low-density a-InGaZnO4 model with ρ = 4.75 g·cm⁻³, Zn atom (bonded to 3 O; 3.82 Å from the defect) at interstitial H (charge -1; as H on metal; nearest metals Ga at 1.6 Å, In at 2.2 Å, Zn at 3.5 Å, Zn at 3.8 Å and In at 4.0 Å); r2SCAN (remark: not checked against measurements; a learned potential made the glass; usually not the lowest form at this charge; without the cell's charged background, about 0.2 eV higher per unit of positive charge; with the core hole its sign may differ); initial-state Zn 1s binding-energy shift (relative to its element's mean in the defect-free film): 0.59 eV; initial-state Zn 1s binding-energy shift (relative to the same atom without the defect): 0.02 eV